According to PBEsol, vacancy-compensated Sr-doped Pca2₁ HfO2, Sr on 6.25% of cation sites and vacancies on 3.12% of O sites (cell and ions relaxed to zero stress, single Hf30Sr2O62 SQS cell, single-domain state, 1 along the long axis, 3 along P measured from the fluorite phase) (remark: not checked against measurements) has a stiffness matrix element C44 of 85 GPa, a stiffness matrix element C55 of 76 GPa and a stiffness matrix element C66 of 105 GPa.